Calculated properties

CCe₄S₃ (#13) / DFT (r2SCAN) / nearest neighbours (Ce–C) 2.63 Å / nearest neighbours (Ce–S) 2.84 Å
Ir4Cu2B3 (Amm2) / DFT (r2SCAN) / nearest neighbours (Ir–B) 2.11 Å / nearest neighbours (Cu–Cu) 2.44 Å
PdY₂Zn (#123) / DFT (r2SCAN) / nearest neighbours (Y–Pd) 3.05 Å / nearest neighbours (Y–Zn) 3.05 Å
AuBr₄Hg (#15) / r2SCAN+rVV10 / nearest neighbours (Au–Br) 2.56 Å / nearest neighbours (Hg–Br) 2.67 Å
GeTaY (#139) / DFT (r2SCAN) / nearest neighbours (Ta–Ge) 2.79 Å / nearest neighbours (Y–Ge) 2.95 Å
BO₅PRa (#154) / DFT (r2SCAN) / nearest neighbours (B–O) 1.45 Å / nearest neighbours (P–O) 1.50 Å / nearest neighbours (Ra–O) 2.78 Å
Cl₆CrNaV (#163) / r2SCAN+U / nearest neighbours (Cr–Cl) 2.37 Å / nearest neighbours (V–Cl) 2.48 Å / nearest neighbours (Na–Cl) 2.82 Å
GaIn₄Mg₃ (#12) / DFT (r2SCAN) / nearest neighbours (Mg–Ga) 2.80 Å / nearest neighbours (In–Ga) 2.95 Å / nearest neighbours (In–In) 3.07 Å / nearest neighbours (Mg–In) 3.09 Å
Hf₄InN₂Zn (#187) / DFT (r2SCAN) / nearest neighbours (Hf–N) 2.23 Å / nearest neighbours (Hf–Zn) 2.88 Å / nearest neighbours (Hf–In) 3.08 Å
In₂Ni₉Tb (#127) / DFT (r2SCAN) / nearest neighbours (Ni–Ni) 2.36 Å / nearest neighbours (Ni–In) 2.60 Å / nearest neighbours (Tb–Ni) 2.99 Å
La2Au3ZnSn4 (P-4m2) / DFT (r2SCAN) / nearest neighbours (Au–Sn) 2.64 Å / nearest neighbours (Zn–Sn) 2.73 Å / nearest neighbours (La–Sn) 3.47 Å
Ga₅LiRh (#123) / DFT (r2SCAN) / nearest neighbours (Rh–Ga) 2.54 Å / nearest neighbours (Ga–Ga) 2.68 Å / nearest neighbours (Li–Ga) 2.74 Å
Ce2OSBr2 (Pmc21) / r2SCAN+rVV10 / nearest neighbours (Ce–O) 2.37 Å / nearest neighbours (Ce–S) 2.81 Å / nearest neighbours (Ce–Br) 2.92 Å
Sc4Co2IrCu (R-3m) / DFT (r2SCAN) / nearest neighbours (Sc–Ir) 2.74 Å / nearest neighbours (Sc–Co) 2.75 Å / nearest neighbours (Sc–Cu) 2.78 Å
C₁₀H₁₄N₃NaO₅S (#2) / r2SCAN+rVV10 / nearest neighbours (C–S) 1.70 Å / nearest neighbours (Na–O) 2.33 Å
Ge₃La₅Se (#193) / DFT (r2SCAN) / nearest neighbours (La–Se) 2.98 Å / nearest neighbours (La–Ge) 3.19 Å
Sr2Cu3AgSb4 (P-4m2) / DFT (r2SCAN) / nearest neighbours (Cu–Sb) 2.56 Å / nearest neighbours (Ag–Sb) 2.77 Å / nearest neighbours (Sr–Sb) 3.45 Å
TmNi2SbO6 (R3) / r2SCAN+U / nearest neighbours (Sb–O) 1.98 Å / nearest neighbours (Ni–O) 2.03 Å / nearest neighbours (Tm–O) 2.15 Å
Rb6AuI3Br2 (C2/m) / r2SCAN+rVV10 / nearest neighbours (Rb–Br) 3.45 Å / nearest neighbours (Rb–Au) 3.47 Å / nearest neighbours (Rb–I) 3.61 Å
Ta2PtTe6 (C2/m) / r2SCAN+rVV10 / nearest neighbours (Pt–Te) 2.62 Å / nearest neighbours (Ta–Te) 2.80 Å
Cl₆TlVY (#163) / r2SCAN+U+rVV10 / nearest neighbours (V–Cl) 2.50 Å / nearest neighbours (Y–Cl) 2.64 Å / nearest neighbours (Tl–Cl) 3.15 Å
CoNiP (#216) / DFT (r2SCAN) / nearest neighbours (Co–P) 2.24 Å / nearest neighbours (Ni–P) 2.24 Å
K2Li4UO6 (P-3m1) / DFT (r2SCAN) / nearest neighbours (U–O) 2.07 Å / nearest neighbours (Li–O) 2.10 Å / nearest neighbours (K–O) 2.56 Å
Hf₆NiSb₂ (#189) / DFT (r2SCAN) / nearest neighbours (Hf–Ni) 2.58 Å / nearest neighbours (Hf–Sb) 2.96 Å